Calculated properties

We ran TPSS on GaBAsSb (Pmm2, #25) (external pressure of 6 GPa) and found that its D(E) averaged from about 0.2 eV below to about 0.2 eV above EF is 0.050 states/eV per atom.

When β-magnesium silver antimonide (P4/nmm, #129) is calculated with LDA, the D(E) averaged from about 0.2 eV below to about 0.2 eV above EF is 0.150 states/eV per atom.

We ran MS-PBEl on alpha-Ti (P63/mmc) and found that its D(E) averaged from about 0.2 eV below to about 0.2 eV above EF is 0.975 states/eV per atom and its average band velocity magnitude at EF is 3.036 10⁵ m/s.

We ran HSE06 on TaIrCo4 (F-43m, #216) and found that its D(E) averaged from about 0.2 eV below to about 0.2 eV above EF is 0.449 states/eV per atom, its electron spin polarization in an energy window around EF is -80.09 % and its maximum local spin moment is 2.144 μB.

When SrPdNiZn (R3m, #160) is calculated with HISS+SOC, the D(E) averaged from about 0.2 eV below to about 0.2 eV above EF is 0.367 states/eV per atom and the average band velocity magnitude at EF is 7.013 10⁵ m/s.

We ran TM on AuB4 (R-3m, #166) and found that its D(E) averaged from about 0.2 eV below to about 0.2 eV above EF is 0.279 states/eV per atom.

We ran PBEsol+SOC on TiCu2Al (P4/mmm, #123) and found that its D(E) averaged from about 0.2 eV below to about 0.2 eV above EF is 0.834 states/eV per atom and its average band velocity magnitude at EF is 3.224 10⁵ m/s.

When NbS2 (R-3m) (at 1 GPa) is calculated with GFN1-xTB (tight binding), the D(E) averaged from about 0.2 eV below to about 0.2 eV above EF is 1.056 states/eV per atom and the average band velocity magnitude at EF is 2.049 10⁵ m/s.

When LaNiZnGe2 (I-4m2, #119) is calculated with SCAN+rVV10, the D(E) averaged from about 0.2 eV below to about 0.2 eV above EF is 0.279 states/eV per atom.

When MoNb2W3 (P4/mmm, #123) is calculated with HSE06, the D(E) averaged from about 0.2 eV below to about 0.2 eV above EF is 0.372 states/eV per atom, the Voigt–Reuss–Hill shear modulus is 116.7 GPa, the isotropic Young's modulus in the Voigt–Reuss–Hill (VRH) scheme is 306.6 GPa, the C11 is 481.2 GPa, the C12 is 168.8 GPa and the C13 is 170.5 GPa.

We ran r2SCAN+rVV10 on CoNi3S4 (P-43m, #215) and found that its D(E) averaged from about 0.2 eV below to about 0.2 eV above EF is 0.582 states/eV per atom, its electron spin polarization in an energy window around EF is 53.19 % and its maximum local spin moment is 1.456 μB.

When MoVS4 (P-6m2, #187) is calculated with r2SCAN+rVV10+SOC, the D(E) averaged from about 0.2 eV below to about 0.2 eV above EF is 0.153 states/eV per atom, the maximum local spin moment is 0.998 μB and the maximum on-site orbital magnetic moment (absolute value) is 0.006 μB.

We ran LDA (VWN) on BaMgIn3 (I-4m2, #119) (biaxially strained by -1% in the (001) plane) and found that its D(E) averaged from about 0.2 eV below to about 0.2 eV above EF is 0.322 states/eV per atom.

When YFe2GeSi (I4mm, #107) (+1.5% biaxial strain parallel to (001), zero out-of-plane strain) is calculated with r2SCAN+SOC, the D(E) averaged from about 0.2 eV below to about 0.2 eV above EF is 0.947 states/eV per atom.

When AgInSb (Ima2) is calculated with HSE06, the D(E) averaged from about 0.2 eV below to about 0.2 eV above EF is 0.369 states/eV per atom.

When Hf2ZnN (P6_3/mmc, #194) (external pressure of 3 GPa) is calculated with rev-vdW-DF2, the D(E) averaged from about 0.2 eV below to about 0.2 eV above EF is 0.388 states/eV per atom.